First-principles data

We ran optB88-vdW//rev-vdW-DF2 on CH3CHCH adsorbed on Ni/Si-terminated NiSi(010) (axes b < a < c) (remark: the same calculation in rev-vdW-DF2 missed its lab check) and found that its E_form using CH4 gas and H2 gas as references is 1.85 eV.
When Sc_Zr–Nb_Zr in monoclinic ZrO2 (P2_1/c) (charge -1, spin 1/2, about C1 symmetry, nucleus: Zr with 7 O at 2.04 to 2.29 Å, 3.41 Å from the atom with the most spin) is calculated with HSE (remark: hardly checked against measurements for such a metal; the isotropic part is numerically unsure by about 3 MHz; the isotropic part lacks core polarization), the A(⁹¹Zr) principal value (smallest in magnitude) is -13.2 MHz, the zirconium-91 principal hyperfine coupling (intermediate in magnitude) is -14.6 MHz and the zirconium-91 principal hyperfine coupling (largest in magnitude) is -15.8 MHz.